formula, symmetry, case, method, isomer shift (IS) at the Sb site relative to InSb [mm/s], quadrupolar coupling constant at the Sb nucleus [mm/s], EFG Vzz (Sb) [×10²¹ V/m²], electric field gradient asymmetry η at the antimony nucleus
Fr8Sb2Te, Immm, 121Sb Mössbauer spectrum, r²SCAN+rVV10, 0.59, 2.38, -5.43, 0.14
Ba5Sb2P, Pnma, 121Sb Mössbauer spectrum, r²SCAN+rVV10, 1.21, -2.04, 4.66, 0.32
orthorhombic CrCm2SbO7, "Imma, #74", 121Sb Mössbauer spectroscopy, r2SCAN, 7.70, -5.18, 11.8, 0.24
trigonal Li3PrSb2, "P-3m1, #164", 121Sb Mössbauer spectroscopy, r2SCAN, 1.56, -0.43, 0.99, 0.00
CsSbSe2, P21/c, 121Sb Mössbauer spectrum, r²SCAN+rVV10, -4.29, 9.98, -22.8, 0.73
hexagonal Sc4SbN3, "P6_3/mmc, #194", 121Sb Mössbauer spectroscopy, r2SCAN, -0.26, 11.81, -26.9, 0.00
tetragonal Ag2BiSbTe4, "I-4m2, #119", 121Sb Mössbauer spectroscopy, r²SCAN+rVV10, -4.81, -2.86, 6.53, 0.00
cubic Hg2Sb2O7 (mercury pyroantimonate), "Fd-3m, #227", 121Sb Mössbauer spectroscopy, r2SCAN, 8.81, 1.17, -2.66, 0.00
tetragonal Ba2Ca2Sb2O, "I4/mmm, #139", 121Sb Mössbauer spectroscopy, r²SCAN+rVV10, 1.56, -1.15, 2.62, 0.00
Hf3Sb, I-4, 121Sb Mössbauer spectrum, r2SCAN, 2.43, -2.78, 6.33, 0.14
monoclinic (ClO2)SbF6, "P2/c, #13", 121Sb Mössbauer spectroscopy, r²SCAN+rVV10, 9.97, 1.24, -2.83, 0.01
triclinic AuSbS2, "P-1, #2", 121Sb Mössbauer spectroscopy, r²SCAN+rVV10, -4.73, 9.41, -21.5, 0.51
monoclinic Sr4PdBi2Sb2, "C2/m, #12", 121Sb Mössbauer spectroscopy, r²SCAN+rVV10, 1.07, -5.97, 13.6, 0.31
rhombohedral Na3CeSb3Se8, "R-3m, #166", 121Sb Mössbauer spectroscopy, r²SCAN+rVV10, -8.20, 0.89, -2.02, 0.41
monoclinic Tl2MnSb2Se6, "C2/m, #12", 121Sb Mössbauer spectroscopy, r²SCAN+rVV10, -6.06, 0.28, -0.65, 0.49
monoclinic CuMo2SbO8, "C2/c, #15", 121Sb Mössbauer spectroscopy, r2SCAN, -5.11, 15.32, -34.9, 0.34